Simulation summary

[TM] C5Br8F4N2O (C2/c, no. 15) (remark: doubtful: it includes the strain energy of another functional's geometry): E_f = 0.01 eV/atom
[EAM (force field)] TaAlW2Mo2 (I4/mmm): bulk modulus B = 222 GPa
[rVV10] C16H4Cl4N4 (P-1, no. 2), +1% (010) biaxial strain: strain energy per atom = 0.108 meV atom⁻¹, mean biaxial stress (tension positive) = 0.137 GPa
[hybrid DFT (HSE06)] V6MnCo (Cmmm, no. 65), +0.75% (010) biaxial strain: near-Fermi-level density of states (DOS, window half-width ≈ 0.4 eV) = 0.655 states/eV per atom, strain energy per atom = 2.086 meV atom⁻¹, mean biaxial stress (tension positive) = 3.599 GPa
[r2SCAN0] chalcopyrite silver gallium telluride, +0.5% (001) biaxial strain: calculated lowest direct band-gap energy E_dir = 2.001 eV; vs measured: unstrained AgGaTe2 (chalcopyrite, I-42d): band gap = 1.32 eV (300 K)
[DFT (PBEsol)] Pb2Sn4Zn2SeS7 (P1, no. 1): volume = 24.1 Å³ per atom
[DFT (r2SCAN)] CaBiSe2Br (C2/m, no. 12), -1.5% (001) biaxial strain: hole effective mass mh* harmonically averaged over directions = 1.638 m_0, strain energy per atom = 3.095 meV atom⁻¹, mean biaxial stress (tension positive) = -1.050 GPa
[OFR2] Ag2Cu3 (R-3m, no. 166): volume = 13.7 Å³ per atom
[EAM (force field)] TiTa2W5 (Pm, no. 6): softest optical mode frequency at q = 0 (negative if unstable) = 99.52 cm^-1
[DFT (r2SCAN)] Sr2Ni3 (P-3m1, no. 164): near-Fermi-level density of states (DOS, window half-width ≈ 0.2 eV) = 0.820 states/eV per atom, Voigt–Reuss–Hill shear modulus = 18.19 GPa, E_Hill = 47.46 GPa, elastic tensor component C11 = 120.2 GPa, elastic tensor component C12 = 40.34 GPa, elastic tensor component C13 = 6.62 GPa
[OFR2] BaIrIn2 (Cmcm), at 3 GPa: calculated bandgap = 0.00 eV
[MACE-MPA-0 (machine-learned potential)] EuNi4Sb2 (I4/mcm): volume = 17.1 Å³ per atom